PBEsol on HSE06 geometries predicts that B on Al's site next to interstitial H in wurtzite AlN [P63mc] (charge 0, spin 1/2, about Cs symmetry, nucleus: Al with 4 N at 1.89 to 1.93 Å, 3.13 Å from the atom with the most spin, mean of 2 alike) (remark: this charge is never the stable one; the isotropic part lacks core polarization) has an isotropic ²⁷Al HFCC of 22.8 MHz and a ²⁷Al dipolar hyperfine coupling b (A$_∥$ = a$_{iso}$ + 2b) of 1.40 MHz.